Computed values

1. Ag3Pt (space group Pm-3m), uniaxial strain ε = +3% along [111]: HSEsol (remark: doubtful: differences from other cells or methods may come from unequal k-meshes, smearings or other settings; without LO-TO splitting) highest Γ-point phonon frequency 185 cm-1
2. Nb3B2 (space group P4/mbm): HISS (remark: without LO-TO splitting) highest Γ-point phonon frequency 676 cm-1
3. monoclinic Cu2GeS3, uniaxial strain ε = -0.8% along [001]: r²SCAN (remark: without LO-TO splitting) highest Γ-point phonon frequency 399 cm-1
4. Cs2Sr2PBi (space group P4mm), +3% biaxial strain in the (100) plane, other dimensions held: r²SCAN (remark: without LO-TO splitting) highest Γ-point phonon frequency 178 cm-1
5. Pt2NbS5Se (space group P3m1): GFN1-xTB (tight binding) (remark: doubtful: it relaxed to a cell whose proportions differ from the given one's by over 8%; without LO-TO splitting) highest Γ-point phonon frequency 314 cm-1
6. TiSe2 (space group P4_2/mnm): GFN1-xTB (tight binding) (remark: doubtful: it relaxed to a cell whose proportions differ from the given one's by over 8%; without LO-TO splitting) highest Γ-point phonon frequency 268 cm-1
7. Al2Co3W (space group P4/mmm), +0.75% equibiaxial strain in (001): EAM (force field) (remark: doubtful: it relaxed to a cell whose proportions differ from the given one's by over 8%; without LO-TO splitting) highest Γ-point phonon frequency 292 cm-1
8. L21 InAu2Zr: r²SCAN (remark: without LO-TO splitting) highest Γ-point phonon frequency 132 cm-1
9. RbHI2 (space group I4/mcm): r²SCAN (remark: without LO-TO splitting) highest Γ-point phonon frequency 756 cm-1
10. IrLiTe2 (space group R-3m): BEEF-vdW (remark: doubtful: the result may have an error that comes from the set-up or the analysis; without LO-TO splitting) highest Γ-point phonon frequency 164 cm-1
11. chalcopyrite AgAlS2 (space group I-42d): GGA-PBEsol (remark: without LO-TO splitting) highest Γ-point phonon frequency 435 cm-1
12. Zn2HgCd3Te6 (space group P3m1): HSE (remark: without LO-TO splitting) highest Γ-point phonon frequency 188 cm-1
13. HgAu2SiTe4 (space group I-42m): PET-OMat-S (machine-learned potential) (remark: without LO-TO splitting) highest Γ-point phonon frequency 304 cm-1
14. Pt2Cs4S2TeSe (space group Cm), P = 8 GPa: GGA-PBEsol (remark: without LO-TO splitting) highest Γ-point phonon frequency 356 cm-1
15. PtTa3N (space group Pm-3m), lattice fixed to that of V3PtN: BEEF-vdW (remark: without LO-TO splitting) highest Γ-point phonon frequency 898 cm-1
16. VTlK2Se4 (space group I-42m), uniaxial strain ε = +2% along [001]: r²SCAN (remark: without LO-TO splitting) highest Γ-point phonon frequency 372 cm-1
17. CuNi4Ti (space group F-43m): r²SCAN (remark: without LO-TO splitting) highest Γ-point phonon frequency 447 cm-1
18. SnCdSb2 (space group I-42d), +2.4% equibiaxial strain in (100): r²SCAN (remark: doubtful: differences from other cells or methods may come from unequal k-meshes, smearings or other settings; without LO-TO splitting) highest Γ-point phonon frequency 174 cm-1
19. TaFePtPd (space group I-4m2), +2% biaxial strain in the (001) plane: EAM (force field) (remark: doubtful: it relaxed to a cell whose proportions differ from the given one's by over 8%; without LO-TO splitting) highest Γ-point phonon frequency 209 cm-1
20. SnAg7 (space group Fm-3m), +1.5% equibiaxial strain in (111): N12 (remark: without LO-TO splitting) highest Γ-point phonon frequency 164 cm-1
21. IrCuAl2 (space group P-6m2), on the lattice of NiCuAl2: HSE (remark: without LO-TO splitting) highest Γ-point phonon frequency 389 cm-1
22. NbWTiC3 (space group P3m1): HSE (remark: without LO-TO splitting) highest Γ-point phonon frequency 682 cm-1
23. CuGe2Te3 (space group Imm2): PET-OMat-S (machine-learned potential) (remark: without LO-TO splitting) highest Γ-point phonon frequency 155 cm-1
24. Ti2Pd2GeSi (space group R3m): r²SCAN (remark: without LO-TO splitting) highest Γ-point phonon frequency 311 cm-1